Calculated properties

1. lone platinum adatom on suspended monolayer 1H-WSe2 with a tungsten monovacancy: RPBE on r2SCAN+rVV10 geometries (remark: not checked against measurements; leaving the opening costs more) through-sheet diffusion barrier from above, starting at the landing site 0.12 eV, activation energy for passing through the sheet from below, starting from the landing site 0.12 eV
2. one gold atom on an unsupported, defect-free monolayer of 1T-SnS2: r2SCAN+rVV10 (remark: not checked against measurements) cross-layer diffusion barrier starting at the landing site 2.37 eV
3. isolated Na atom on free-standing monolayer 1H-MoS2 containing a tilt grain boundary of misorientation angle 21.8° made of 5- and 7-membered rings with S-S homoelemental bonds: r2SCAN+rVV10 (remark: not checked against measurements) cross-layer diffusion barrier starting at the landing site 3.37 eV
4. one gold atom on an unsupported, defect-free monolayer of 1T-PtS2: RPBE on r2SCAN+rVV10 geometries (remark: not checked against measurements) cross-layer diffusion barrier starting at the landing site 2.45 eV
5. isolated Ni atom on suspended defect-free graphene, strained 2% biaxially in tension: RPBE on r2SCAN+rVV10 geometries (remark: not checked against measurements) cross-layer diffusion barrier starting at the landing site 7.31 eV
6. single V adatom on a free-standing pristine GaS monolayer: r2SCAN+rVV10 (remark: not checked against measurements; a trap on the path costs more to leave; assumes that the spin changes freely) cross-layer diffusion barrier starting at the landing site 0.81 eV
7. one ruthenium atom on an unsupported, defect-free monolayer of 1T-HfSe2: HSE06+rVV10 on r2SCAN+rVV10 geometries (remark: not checked against measurements; assumes that the spin changes freely) cross-layer diffusion barrier starting at the landing site 1.94 eV
8. one C atom on free-standing graphene with a single C vacancy: r2SCAN+rVV10 (remark: r2SCAN+rVV10 missed the one such barrier measured; the atom falls into the opening, which then holds it; changing places with one of the sheet's atoms may be far easier) barrier height for translocation through the sheet starting from where it lands 0.00 eV
9. single Al atom on freestanding 1H-NbS2 monolayer with one S vacancy in the top S layer: RPBE on rev-vdW-DF2 geometries (remark: not checked against measurements) through-sheet diffusion barrier from above, starting at the landing site 2.05 eV, activation energy for passing through the sheet from below, starting from the landing site 1.88 eV
10. V adatom on a free-standing 1T-PtSe2 monolayer containing a single top-layer Se vacancy: rev-vdW-DF2 on r2SCAN+rVV10 geometries (remark: not checked against measurements; this method shows no barrier at that structure) activation energy for passing through the sheet from below, starting from the landing site -0.12 eV
11. one Ir atom on a free-standing 1H-MoS2 sheet with a MoS3 vacancy complex cut from the top side, three S neighbours of the missing Mo being absent: RPBE on r2SCAN+rVV10 geometries (remark: not checked against measurements; the top is a crossing of two electronic states; leaving the opening costs more) through-sheet diffusion barrier from above, starting at the landing site 0.00 eV, activation energy for passing through the sheet from below, starting from the landing site 0.05 eV
12. one Mg atom on free-standing pristine monolayer 1H-NbS2: rev-vdW-DF2 (remark: not checked against measurements) cross-layer diffusion barrier starting at the landing site 4.11 eV